Simulation summary

Q: What does r2SCAN meta-GGA give for YCuZnP2 (P3m1) (at 600 K)?
A: The phonon frequency below which 50% of the heat is carried is 62 cm-1 and the phonon frequency below which 90% of the heat is carried is 120 cm-1.